Task: estimate the PET-MAD-S 1.6 (machine-learned potential) result for ZrNbAl (P4/nmm).
Answer: energy of formation -0.32 eV per atom

Q: What does SevenNet-0 (machine-learned potential) give for In2Ga2P2AsSb (C2) (3 + 3 superlattice)?
A: The volume is 26.3 Å³ per atom.